Calculated properties

formula & system & theory & remark & energy relative to AcBbA BaAcB stacking [meV per unit cell] & distance from the top atomic plane of the lower layer to the bottom atomic plane of the upper layer [Å] \\
\hline
bilayer of α-In2Se3-type Al2Se3 (fourfold side down) on α-In2Se3-type Al2Se3 (fourfold side up) with its upper layer shifted 1/6 of the cell's long diagonal from AcBbA AcCbA stacking & sites lettered from the bottom, anions in capitals, AcBbA BaAcB is at 1/3 & r²SCAN+rVV10 & not checked against measurements & 36.86 & 3.674 \\
bilayer of α-In2Se3-type Al2Te3 (fourfold side down) on α-In2Se3-type Al2Te3 (fourfold side up) in AcBbA AcCbA stacking & stacking notation starts at the bottom, capitals mark anions & r²SCAN+rVV10 & not checked against measurements & 78.90 & 4.381 \\